Calculations on P_As (site 4 of 8) in indium gallium arsenide (In₅Ga₃As₈) (space group Pm, no. 6) (1-in-16 replacement) with DFT (PBEsol) yield a calculated gap between filled and empty levels of 0.000 eV. With hybrid DFT (HSE06), we obtain for K₂H₂VOF₅ (space group C2/c, no. 15) a calculated gap between filled and empty levels of 3.588 eV and a largest spin moment on one atom of 1.634 μB. Calculations on Se substituting for Br (3-fold site) in Cs3Li2Br5 (space group Cm) (1 in 15) with GW (G₀W₀@r2SCAN) yield a calculated gap between filled and empty levels of 2.755 eV. With r2SCAN+rVV10, we obtain for Pb_Ti (site 2 of 2) in Th2S3-type Ti₂O₃ (space group Pnma, no. 62) (1-in-16 replacement) a calculated gap between filled and empty levels of 0.000 eV. With hybrid DFT (HSE06), we obtain for Cd_Ag (site 2 of 2) in magnesium silver tin telluride (MgAg₂SnTe₄) (space group I4̄, no. 82) (1-in-8 replacement) a calculated gap between filled and empty levels of 0.000 eV. With HSE06+D3(BJ), we obtain for I_Cl× in ZrI₂Cl (space group Amm2, no. 38) (supercell of 32 atoms) a calculated gap between filled and empty levels of 0.791 eV. With hybrid DFT (HSE06), we obtain for In6Ga12As3Bi2Sb13 (space group P3) (far pair) a calculated gap between filled and empty levels of 0.021 eV. With PBE0, we obtain for Ge substituting for Al in LaAlO3 (space group Imma) (25% Ge) a calculated gap between filled and empty levels of 0.000 eV. Calculations on Ca_Sc (site 1 of 2) in scandium titanium oxide (Sc₂TiO₅) (space group Cmc2₁, no. 36) (1-in-12 replacement) with DD-RSH-CAM yield a calculated gap between filled and empty levels of 4.451 eV, a net spin moment of the cell of 1 μB and a largest spin moment on one atom of 0.565 μB. Calculations on Sn_Sb (site 4 of 4) in In₇As₃Sb₄ (space group R3m, no. 160) (25% Sn doping) with BEEF-vdW yield a calculated gap between filled and empty levels of 0.000 eV. Calculations on Br_N in AgBC₄N₄ (space group P4̄3m, no. 215) (1-in-16 replacement) with HISS yield a calculated gap between filled and empty levels of 3.261 eV. Calculations on Bi_Se (site 3 of 4) in δ-GaSe (1-in-24 replacement) with rVV10 yield a calculated gap between filled and empty levels of 0.000 eV.